crystal	case	method	remark	result
amorphous Ga-Zn oxide (Ga:Zn = 2:1)	Ga atom (bonded to 4 O; 3.84 Å from the defect) at interstitial H (charge +1; as a hydroxyl; nearest metals Zn at 2.3 Å, Ga at 2.4 Å, Zn at 2.8 Å, Ga at 3.0 Å and Ga at 3.1 Å)	DFT (r2SCAN)	such values missed their lab check; a learned potential made the glass	⁷¹Ga quadrupolar coupling constant C_Q -9.0 MHz; η_Q 0.57
a-Ga-Zn-O (cation ratio Ga:Zn = 5:1)	Ga atom (bonded to 4 O at 1.78 to 1.89 Å), pristine, quenched model 5	r2SCAN with semicore states	such values missed their lab check; a learned potential made the glass	⁷¹Ga quadrupolar coupling constant C_Q -24.0 MHz